LAK gives Cd2 S1 Se2 Sn1 (space group P3m1) (remark: doubtful: it includes the strain energy of another functional's geometry) a ΔE$_{f}$ of -0.55 eV/atom.

SevenNet-0 (machine-learned potential) predicts that Y4Cu3AgSn2 (space group Cm) has a ΔE$_{f}$ of -0.49 eV/atom.

DFT-HSE06 gives Co2 Ge1 In2 (space group P$\bar{3}$m1) a ΔE$_{f}$ of 0.19 eV/atom.

vdW-DF predicts that S1 Sn3 Te5 (space group P3m1) has a ΔE$_{f}$ of -0.13 eV/atom.

rSCAN gives Pb2GeTe2F2 (space group P-4m2) (remark: doubtful: it includes the strain energy of another functional's geometry) a ΔE$_{f}$ of -1.12 eV/atom.

DFT-HSE06 gives Au3 Zn1 (space group P$\bar{6}$m2) a ΔE$_{f}$ of -0.12 eV/atom.

optB86b-vdW gives Sc2 Se3 (space group R$\bar{3}$c) a ΔE$_{f}$ of -1.71 eV/atom.

DFT-PBEsol gives Pb5 Sn3 (space group P$\bar{4}$3m) a ΔE$_{f}$ of 0.22 eV/atom.

In experiments on Li2O (anti-fluorite, Fm-3m), the formation enthalpy is -142.6 kcal/mol, or -2.061 eV/atom (298 K). DFT-r2SCAN predicts that Li2O (space group Pnma) has a ΔE$_{f}$ of -1.89 eV/atom.

SCAN predicts that Hf1 Ni1 Si3 Zr1 (space group Amm2) (remark: doubtful: it includes the strain energy of another functional's geometry) has a ΔE$_{f}$ of -0.46 eV/atom.

TPSS gives Br3 Li6 N1 (space group P$\bar{3}$m1) a ΔE$_{f}$ of -1.15 eV/atom.

SCAN gives Cu2 Ni1 Sr1 (space group R3m) (remark: doubtful: it includes the strain energy of another functional's geometry) a ΔE$_{f}$ of -0.05 eV/atom.